First-principles data

r²SCAN run on cubic CoSi₂ (space group Fm3̄m), (111) cleavage through a layer of substitutional W on Co sites, fluorite-type structure, 2.05 W per nm² or 1 per 4 primitive cells of the plane, neutral cell, cut between atomic planes 1.53 Å apart, with Si outermost on both sides, with W in the crystal before cleaving finished: net Bader charge of tungsten = -0.15 e, closest W-Si contact = 2.418 angstrom, sheet-normal dilatation = 0.11 angstrom
r²SCAN run on W interstitial in a-HfO₂, charge 0, mean over cells' lowest sites (remark: a learned potential made the glass) finished: W Bader charge = 0.89 e, total spin moment M_tot = 0.5 μ_B
r²SCAN on r²SCAN+rVV10 geometries run on clean Co(0001), W atom (bonded to 5 Cl, and to 4 Co of the surface) of intact adsorbed WCl5, coverage 1.19 per nm² finished: ground-state partial charge on W from Bader analysis = 1.57 e, local spin magnetic moment on W in the ground state = -1.44 μ_B
r²SCAN on r²SCAN+rVV10 geometries run on bare W(110), surface W atom (bonded to 10 W, and to Cl of the adsorbate; level with the adsorbate-free surface's top heavy atom; one of 6 alike) beside reacted InCl3 (split into In (on W) and 3 × Cl (on W)), coverage 0.88 per nm² (remark: other products may be lower) finished: ground-state partial charge on W from Bader analysis = 0.11 e, W Bader charge (core-hole state, incl. hole charge) = -0.45 e, peak-to-peak variation of the initial-state tungsten 4f7/2 shift among like atoms = 0.10 eV
r²SCAN on r²SCAN+rVV10 geometries run on clean Rh(111), W atom (in F4W; bonded to 4 F, and to Rh of the surface) of the adsorbed product of the step WF5* → WF4* + F* (earlier: WF6 dissociates at its bond to F), coverage 1.01 per nm² (remark: the product may have lower forms) finished: ground-state partial charge on W from Bader analysis = 2.59 e, W Bader charge (core-hole state, incl. hole charge) = 2.21 e, core-hole-induced increase in the adsorbate's Bader electron count (overestimates CT) = 1.21
r²SCAN run on orthorhombic IrSi (space group Pnma), migration of the tungsten interstitial, axes b < a < c finished: Q_Bader(W), lowest-energy state = 0.38 e, magnetic moment of the tungsten atom in the minimum-energy configuration = 0 μ_B, ΔV_rel (ground state) = 24.2 Å³, closest W-Si contact in the lowest-energy structure = 2.33 angstrom, closest W-Ir contact in the lowest-energy structure = 2.47 angstrom